DFT results

PBEsol ΔSCF on r²SCAN+rVV10 geometries run on dehydrated amorphous SiO₂ surface exposing strained silicon atoms and bearing 1.4 free OH groups per square nanometer, N atom (bonded to 2 C, and to Si of the surface) of intact adsorbed 1,2,4-triazole, coverage 0.69 per nm² (remark: not checked against measurements; one small patch, and a learned potential made the glass; the surface is metastable, as it has a lower form) finished: core-level N 1s binding-energy shift (relative to N bonded to 2 C in gaseous triazole) = 2.29 eV